{"formula": "non-crystalline SiO2 with 4.1 surface OH groups per square nanometer", "case": "reaction OH* + BuPO3H2 → O2P(OH)Bu* + H2O (BuPO3H2 = butylphosphonic acid), 1.45 nm² cell, gas at 10 Pa", "xc": "transition-state theory on optB88-vdW//r²SCAN+rVV10", "remark": "not checked against measurements; one patch of a glass that a learned potential made; the slab has a lower form", "Arrhenius activation energy of desorption of the gaseous product (250 °C) [eV]": 0.31, "log10 of the rate constant of desorption of the gaseous product in s⁻¹ (250 °C)": 12.7}